optB88-vdW//r2SCAN+rVV10 run on a-TiO2 (4.1 OH/nm²), reaction O-H* + Ru(chd)(CO)3 → O-Ru(CO)3(chd·H)* (Ru(chd)(CO)3 = tricarbonyl(1,3-cyclohexadiene)ruthenium), in-plane cell area 1.46 nm² (remark: r2SCAN+rVV10 missed its lab check on barriers; one patch of a glass that a learned potential made) finished: activation barrier from the adsorbed state = 0.90 eV, apparent activation energy relative to the separated reactants = -0.22 eV
transition-state theory on rev-vdW-DF2//r2SCAN+rVV10 run on bare C54-phase TiSi2(001), reaction Ru(tmm)(CO)3 → Ru(tmm)(CO)2* + CO* (with further changes of bonds; Ru(tmm)(CO)3 = tricarbonyl(trimethylenemethane)ruthenium), 1.57 nm² supercell, gas pressure 10 Pa (remark: this method missed its lab check on sticking probabilities; a higher saddle may lie on the way; other bonds change too; the slab has a lower form; with estimated vibrations) finished: lg(r_net / s⁻¹) per site, competing pathways excluded, T = 150 °C = 4.2, lg(r_net / s⁻¹) per site, competing pathways excluded, T = 250 °C = 4.2, lg(r_net / s⁻¹) per site, competing pathways excluded, T = 350 °C = 4.1, lg(r_net / s⁻¹) per site, competing pathways excluded, T = 450 °C = 4.1
DD-r2SCAN run on zincblende ZnS, H_i–H_i center, most stable configuration of each charge state (remark: not checked against measurements) finished: algebraically smallest eigenvalue of P_ij, the elastic dipole tensor, in the 0 charge state (positive if the crystal expands) = 3.0 eV, P_2 (q = 0), elastic dipole tensor eigenvalue with P_1 ≤ P_2 ≤ P_3 (positive for expansion) = 3.6 eV, largest eigenvalue of the defect force-dipole tensor at charge 0 (positive when the defect expands the lattice) = 3.6 eV
ωB97M-V/SMD//B3LYP-D4 run on Ge–Ge scission by HF in aqueous media (germanium modeled as the GeHF2–GeH3 cluster), 3 additional explicit water molecules, 1 M etchant, associative mechanism (remark: this method missed its lab check; in ωB97M-V/SMD it lies below a neighboring minimum, so is no barrier from that side) finished: relative Gibbs energy of TS1 (Ge-F bond forming and H transfer, 25 °C, separated reactants taken as zero) = 27.1 kJ/mol, TS3 free energy referenced to the free reactants (H transfer, 25 °C) = 153.3 kJ/mol
optB86b-vdW run on parallel bilayer of GaS on H-MoTe2 in AbA BccB stacking, stacking listed bottom to top, anions in uppercase, layers strained to a common in-plane lattice constant (remark: not checked against measurements) finished: electrostatic potential step Δφ across the slab (vacuum above minus below) = -26.3 mV, interlayer shear mode of rigid layers = 16.6 1/cm, rigid-layer LBM frequency = 27.1 1/cm
RPBE run on chlorine diffusion in bulk body-centered cubic tungsten (remark: the same calculation in r2SCAN missed its lab check) finished: overall diffusion activation energy (migration plus any defect formation) = 3.87 eV
rev-vdW-DF2 run on atomic B adsorbed on Mo(110) precovered with 10.7 F per nm², 1.12 nm² cell (remark: the layer has a lower arrangement that the search missed) finished: smallest bond length between B of the adsorbate and Mo of the surface = 2.01 Å
PBEsol on HSE06 geometries run on diamond cubic Si in Fd-3m, As on Si's site next to Pt on Si's site, charge 0, spin 1/2, about Cs symmetry, nucleus: Pt with 3 Si at 2.31 to 2.33 Å and 1 As at 2.43 Å, part of the defect and with the most spin (remark: transition-metal guests' couplings missed their lab check; the orbital term is left out, and may be large) finished: anisotropic ¹⁹⁵Pt hyperfine coupling constant b (A∥ = a + 2b) = 204 MHz
r2SCAN+rVV10 run on 6-atom molybdenum nucleus on the graphene surface, not reacted with the substrate (remark: this method missed its lab check; the program warned about an electronic state) finished: energy of the heaped or upright form less the flat-lying form = -2.16 eV
vdW-DF2 run on C2H6 on bare CoSi2(111) terminated by a Si-Co-Si trilayer, coverage 0.91 × 10¹⁴ cm⁻², molecular state (remark: not checked against measurements) finished: adsorption energy, defined as E(adsorbate/surface) − E(surface) − E(free adsorbate) = -0.20 eV
B2GP-PLYP-D3(BJ)//ωB97X-D3(BJ) run on gaseous AlCl3, name: aluminium trichloride (remark: not checked against measurements) finished: vertical electron affinity = 0.09 eV, electron affinity E(optimized neutral) − E(optimized anion) = 1.32 eV, anion vertical electron detachment energy (VEDE) = 2.58 eV
r2SCAN+rVV10 run on fluorinated monoclinic ZrO2(-111), with 18.0 F per nm², top Zr atom (originally bonded to already come out onto the surface, 6.4 Å from its site, and has 6 F) carrying 1 hfac (the surface has 1 F fewer), in a rebuilt form of the surface, 1.33 nm² cell (remark: the surface has many rebuilt forms, and lower ones may exist; the surface is metastable, as it has a lower form) finished: atomic charge of Zr from Bader analysis = 2.83 e, total Bader charge on the ligands = -0.62 e, outward displacement Δz of the zirconium atom = -0.42 Å, shortest bond length between the Zr atom and the surface = 2.14 Å, number of bonds still linking the Zr atom to the surface = 4
PBEsol run on otherwise H-terminated Si0.5Ge0.5(001)-(2×1), band of the antisymmetric Si-H stretch of SiH3 bonded to Si (4 modes per cell) at the reacting site after the step Si2H6(g) → SiH3* + SiH3* (at the two atoms of one dimer (bare Si and bare Si)), 2.5 nm² per periodic cell (remark: not checked against measurements; the product may have lower forms; rough, from few k-points) finished: IR band intensity per simulation cell (sum over both field directions parallel to the surface) = 340 km/mol
r2SCAN+rVV10 + harmonic transition-state theory on rescaled rev-vdW-DF2 geometries and vibrations run on outward diffusion of C at the Ir(111) surface, 1.7 C atoms/nm², from its most stable site 2.15 to 4.3 Å deep to that up to 2.15 Å deep finished: log₁₀ k (T = 200 °C, k in s⁻¹) = -12.4, log₁₀ k (T = 300 °C, k in s⁻¹) = -8.0, log₁₀ k (T = 400 °C, k in s⁻¹) = -4.9
optB88-vdW//rev-vdW-DF2 run on SiHCl adsorbed on tetragonal MoSi2(110) with mixed Mo/Si termination (remark: the same calculation in rev-vdW-DF2 missed its lab check; some starts fell apart, so it may be short-lived) finished: formation energy relative to SiH4(g), HCl(g) and H2(g) = -1.78 eV
r2SCAN run on a-In–Ga–Zn–O with cation ratio In:Ga:Zn = 4:1:1, O atom (bonded to 3 In at 2.09 to 2.16 Å), quenched, defect-free, sample ID 1 (remark: such values missed their lab check; a learned potential made the glass) finished: ¹⁷O QCC (C_Q) = 2.69 MHz, η (EFG) = 0.52
DD-RSH-CAM run on tetragonal HfO2, As_O defect (remark: this method missed its lab check) finished: (+1/+5) defect level above the top of the valence band = 4.10 eV, (+1/+5) defect level below the bottom of the conduction band = 3.21 eV, (-1/+1) defect level above the top of the valence band = 4.24 eV, (-1/+1) defect level below the bottom of the conduction band = 3.08 eV
scalar-relativistic PBE0 run on isolated neutral Fe–Fe atom pair, lowest-energy electronic solution found, vs. two non-interacting atoms (remark: not checked against measurements) finished: potential energy of interaction with the atoms 0.25 Å apart = 7364.9 eV, potential energy of interaction with the atoms 0.3 Å apart = 4734.0 eV, potential energy of interaction with the atoms 0.35 Å apart = 3213.4 eV, potential energy of interaction with the atoms 0.4 Å apart = 2279.2 eV, potential energy of interaction with the atoms 0.45 Å apart = 1593.8 eV, potential energy of interaction with the atoms 0.5 Å apart = 1106.6 eV
PBEsol ΔSCF on r2SCAN+rVV10 geometries run on hydroxylated α-cristobalite SiO2(101) (single silanols, 4.9 OH/nm²), O atom (in Cl2HMoO2; bonded to Mo) of the adsorbed product of the step O-MoOCl3* + H2O → O-MoOCl2(OH)* + HCl (earlier: MoOCl4 binds at O-H and loses Cl as HCl), 0.61 nm⁻² coverage (remark: its lab check passed, but had no case like this; the product may have lower forms) finished: binding energy E_b of the oxygen 1s level with respect to the vacuum level of the surface without adsorbates (calibrated to one measured line) = 537.64 eV, O 1s BE shift from the substrate signal = -0.30 eV
r2SCAN run on H_i defect in amorphous Ga-Zn oxide, cation ratio Ga:Zn = 1:5, mean across sites (remark: a learned potential made the glass; not checked against measurements; the RPA puts such levels lower in energy) finished: E_c − E(+1/-1) (q = -1: hydride only) = -0.74 eV
r2SCAN+rVV10 run on tetragonal (P42/nmc) ZrO2 with Bi on 18.8% of the cation sites and compensating vacancies on 4.69% of the O sites, stress-free, one quasi-random Zr26Bi6O61 cell finished: calculated density = 6.856 g/cm³
HSE06 run on SrPd5 in P6/mmm, r2SCAN structure finished: (ρ₀λ)_a, constant mean free path = 14.4 ×10⁻¹⁶ Ω m², c-axis ρ₀λ figure of merit in the constant-mean-free-path approximation = 7.89 ×10⁻¹⁶ Ω m², resistivity × mean free path (constant MFP, based on direction-averaged conductivity) = 11.3 ×10⁻¹⁶ Ω m²
HSE06 run on Al2O3 on Al0.25Ga0.75N(0001), O atom (bonded to 2 Al at 1.69 to 1.73 Å with an angle of 120°; 4.9 Å into the amorphous Al2O3 from the interface at the Ga face (0001) of Al0.25Ga0.75N) in a stack (remark: one small model of the interface; the glass has partly ordered) finished: ground-state IAO charge of O = -0.96 e
rev-vdW-DF2 run on CNH* → CN* + H* on Al/Ni-terminated NiAl(110) (remark: not checked against measurements) finished: Δ_rE for separately adsorbed species = -0.06 eV